Si vacancy with added 4 H near the interface of Si3N4 on Si(001), 1.2 Å into the Si from interface 1; HSE06 (remark: one site in one model; includes a wider rearrangement of the stack; the carrier is trapped on other atoms nearby; not checked against measurements); binding energy (positive if bound) relative to 4 free H atoms (Fermi level at mid-gap of Si): 11.31 eV; binding energy (positive if bound) relative to 4 free H atoms (Fermi level at the CBM of Si): 10.64 eV